[r²SCAN+rVV10] antipolar orthorhombic (Pbca) Hf0.5Zr0.5O2 with C on 3.12% of the anion sites and compensating vacancies on 3.12% of the O sites, stress-free, one quasi-random Hf16Zr16C2O60 cell: effective coordination number of carbon = 3.9, average bond length of C = 2.168 Å
[PBEsol ΔSCF on r²SCAN geometries] TaN(001)/m-HfO2(001)/TaN(001) MIM structure, N atom (bonded to 1 Hf at 2.15 Å and 4 Ta at 2.26 to 2.32 Å; 2.7 Å from the defect's centre; 1.0 Å outside the electrode's outer plane) at interstitial H (1.8 Å into the monoclinic HfO2(001) from the electrode's outer plane) in a stack (remark: atoms' shifts narrowly missed their lab check; one small model of the interface; the stack has a lower, rebuilt form): change in the same atom's N 1s binding energy on introducing the defect = -0.66 eV, ΔEB^initial(N 1s) vs. the same atom without the defect = -0.71 eV, final-state component of the N 1s CLS vs. the same atom in the defect-free cell = 0.05 eV
[DFT (PBEsol)] hydroxylated α-cristobalite SiO2(101) (single silanols, 4.9 OH/nm²), band of the antisymmetric Hf-O stretch of OH bonded to Hf (one mode per cell) at the reacting site before the step Hf-O-H* + Ti(OMe)4 → Hf-O-Ti(OMe)3* + MeOH (earlier: HfCl4 binds at O-H and loses Cl as HCl, then H2O replaces the grafted group's Cl with OH, releasing HCl (three times)), lateral cell size 1.6 nm² (remark: not checked against measurements; less sure, as it couples to atoms that were held): IR intensity per cell from the dynamic dipole normal to the surface = 1.3 km/mol
[rev-vdW-DF2] transition state for diffusion of N into the Si-terminated C49-TiSi2(021) surface, axes a < c < b, 1.2 N atoms/nm², between its most stable site on the surface and that up to 2.37 Å deep (remark: the real surface would probably be partly covered by its own adatoms): height of N relative to the top atomic plane of the clean surface = -2.34 Å, closest nitrogen–silicon contact distance = 1.75 Å, closest nitrogen–titanium contact distance = 1.98 Å, Bader charge on N = -2.09 e